{"compound": "dimerized Si(100) (2×1) with a single F chemisorbed on every dimer atom", "system": "one impact of a neutral 15 eV Ar atom, incident along the normal, aimed at a point 0.1 Å from the highest atom, which is F, on a line that passes 0.11 Å from F 1.5 Å above the top and 0.60 Å from Si at the top, slab at 0 K", "method": "r²SCAN+rVV10 on r²SCAN geometries", "remark": "not checked against measurements; one trajectory, not a mean", "residual energy change ΔE (relaxed slab and departed species at rest minus unperturbed slab and free projectile) [eV]": 3.71}